First-principles data

Calculations on a He interstitial defect (He_i) in HfAs2 (space group Pnma) with r2SCAN yield a He binding energy (one added atom) of -2.53 eV, a relaxation volume of one He interstitial of 6.6 Å^3 and a net spin moment change of the simulation cell after inserting one helium atom of 0.00 Bohr magnetons. Calculations on a He interstitial defect (He_i) in KLaZr7O16 (space group R3) with r2SCAN (remark: in a cell of 25 atoms) yield a He binding energy (one added atom) of -0.85 eV and a relaxation volume of one He interstitial of 2.2 Å^3. With r2SCAN, we obtain for interstitial He in Hf3AgC2 (space group P63/mmc) a He binding energy (one added atom) of -1.71 eV, a relaxation volume of one He interstitial of 7.4 Å^3 and a net spin moment change of the simulation cell after inserting one helium atom of -0.56 Bohr magnetons. With r2SCAN, we obtain for a He interstitial defect (He_i) in Zr9Ga2C6 (space group P2/m) a He binding energy (one added atom) of -1.99 eV, a relaxation volume of one He interstitial of 4.2 Å^3 and a net spin moment change of the simulation cell after inserting one helium atom of 0.00 Bohr magnetons. With r2SCAN, we obtain for a He interstitial defect (He_i) in BaLa2Si28N40 (space group P1) a He binding energy (one added atom) of 0.00 eV, a relaxation volume of one He interstitial of 0.0 Å^3 and a net spin moment change of the simulation cell after inserting one helium atom of 0.00 Bohr magnetons. With r2SCAN, we obtain for a He interstitial defect (He_i) in Al4CO4 (space group Cmc21) a He binding energy (one added atom) of -0.31 eV, a relaxation volume of one He interstitial of 1.2 Å^3 and a net spin moment change of the simulation cell after inserting one helium atom of 0.00 Bohr magnetons. Calculations on interstitial He in c-Zr3N4 (space group I-43d) with r2SCAN yield a He binding energy (one added atom) of -1.33 eV, a relaxation volume of one He interstitial of 34.7 Å^3 and a net spin moment change of the simulation cell after inserting one helium atom of 0.00 Bohr magnetons. With r2SCAN, we obtain for a He interstitial defect (He_i) in Sc4Zr3Ta4C8 (space group C2/m) a He binding energy (one added atom) of -0.54 eV, a relaxation volume of one He interstitial of 1.8 Å^3 and a net spin moment change of the simulation cell after inserting one helium atom of 0.00 Bohr magnetons. With r2SCAN, we obtain for a He interstitial defect (He_i) in Hf2GaC (space group P63/mmc) a He binding energy (one added atom) of -1.78 eV, a relaxation volume of one He interstitial of 5.0 Å^3 and a net spin moment change of the simulation cell after inserting one helium atom of 0.00 Bohr magnetons. Calculations on a He interstitial defect (He_i) in Hf5N2 (space group C2/c) with r2SCAN yield a He binding energy (one added atom) of -2.81 eV, a relaxation volume of one He interstitial of 4.7 Å^3 and a net spin moment change of the simulation cell after inserting one helium atom of 0.00 Bohr magnetons. Calculations on interstitial He in LuTi4C2O4 (space group P2/m) with r2SCAN yield a He binding energy (one added atom) of -0.57 eV, a relaxation volume of one He interstitial of 2.0 Å^3 and a net spin moment change of the simulation cell after inserting one helium atom of 0.00 Bohr magnetons. Calculations on a He interstitial defect (He_i) in triclinic CaSi2O5 with r2SCAN yield a He binding energy (one added atom) of -1.37 eV, a relaxation volume of one He interstitial of 8.0 Å^3 and a net spin moment change of the simulation cell after inserting one helium atom of 0.00 Bohr magnetons. Calculations on a He interstitial defect (He_i) in GaAsO4 (space group C2221) with r2SCAN yield a He binding energy (one added atom) of -0.30 eV and a relaxation volume of one He interstitial of 14.3 Å^3. Calculations on a He interstitial defect (He_i) in Mn3WN4 (space group Pmn21) with r2SCAN yield a He binding energy (one added atom) of -1.36 eV, a relaxation volume of one He interstitial of 4.5 Å^3 and a net spin moment change of the simulation cell after inserting one helium atom of 0.00 Bohr magnetons. Calculations on interstitial He in CsZr18Se4S12 (space group Cmmm) with r2SCAN yield a He binding energy (one added atom) of -0.02 eV, a relaxation volume of one He interstitial of 0.8 Å^3 and a net spin moment change of the simulation cell after inserting one helium atom of 0.00 Bohr magnetons. With r2SCAN, we obtain for a He interstitial defect (He_i) in TaNbC (space group P3m1) a He binding energy (one added atom) of -3.79 eV, a relaxation volume of one He interstitial of 4.5 Å^3 and a net spin moment change of the simulation cell after inserting one helium atom of 0.00 Bohr magnetons.